| formula | system | theory | remark | result |
|---|---|---|---|---|
| gaseous Mo(N2) | name: (dinitrogen)molybdenum | r2SCAN-D4//ωB97X-D3(BJ) | - | vertical IP 7.43 eV |
| gaseous ZnI | name: zinc monoiodide | r2SCAN-D4//ωB97X-D3(BJ) | not checked against measurements | vertical IP 8.55 eV; ionization energy (adiabatic) 8.50 eV; adiabatic electron affinity 2.21 eV |